{"formula": "nickel monoaluminide", "sg": "No. 221", "case": "Al antisite on the Ni site (AlNi)", "xc": "PBEsol + dilute-defect thermodynamics with r2SCAN vibrations", "remark": "not checked against measurements", "log10 c_eq (per lattice site) at 400 °C, stoichiometric composition": -14.5, "log₁₀ of the thermal-equilibrium defect concentration per lattice site at 400 °C for an 0.2 at.% Al excess": -8.6, "log₁₀ of the thermal-equilibrium defect concentration per lattice site at 400 °C for an 0.2 at.% Ni excess": -17.4}
{"formula": "amorphous mixed oxide of indium, gallium and zinc in the atomic proportions 1:3:2", "case": "Zn atom (bonded to 4 O at 1.92 to 2.13 Å), quenched, defect-free, sample ID 5", "xc": "LAK on r2SCAN geometries", "remark": "such values missed their lab check; a learned potential made the glass", "⁶⁷Zn quadrupole coupling constant (C_Q) [MHz]": 22.4}